DFT results

| Formula | Symmetry | Case | Functional | Remark | Excess energy per unit surface area vs. the bulk and free H2 molecules [J m-2] |
|---|---|---|---|---|---|
| zinc-blende carborundum | - | (110) surface plane, hydrogen-terminated film, 15.4 Å thick | PET-MAD-S 1.6+D3(BJ) (machine-learned potential) | - | 0.285 |
| 4H-Ge | P63/mmc | (0001) surface, 20.0 Å film, hydrogen-capped | MS2 | doubtful: it includes the strain energy of another functional's geometry | 0.223 |